DFT results

hexagonal Ga3 Pd2 Ru1 Sc3 (P-62m, hexagonal) by DFT (r2SCAN) → lightness (L*) 74, CIE a* 1, CIELAB b* -3, C* 3
orthorhombic La1 Mg6 Sn6 (Immm, orthorhombic) by DFT (r2SCAN) → ΔEf -0.24 eV per atom
La2Ni4Ge3Si (P-4m2) by DFT (r2SCAN) (remark: metallic, and in good metals electrons carry most of the heat) → ratio of bulk modulus to shear modulus 2.23, compressional wave velocity 5.11 km s⁻¹, transverse speed of sound 2.71 km s⁻¹, average speed of sound 3.03 km s⁻¹, T_Debye 352 K, lower limit of lattice thermal conductivity 0.89 W m-1 K-1
Ti2IrS6 (C2/m) by r²SCAN+rVV10 → real part of the relative permittivity at 633 nm 11, imaginary part of the dielectric constant at a wavelength of 633 nm 7.5